crystal  symmetry  theory  mass density [g/cm^3]  mean nearest-neighbour (NN) spacing [Å]  a-axis lattice constant [Å]  unit-cell parameter b [Å]  unit-cell parameter c [Å]  mean interatomic distance between selenium and its 3 nearest neighbouring atoms [Å]
Mn2As2Se5S3  P1  r2SCAN+rVV10  4.907  2.406  6.197  7.024  7.078  2.516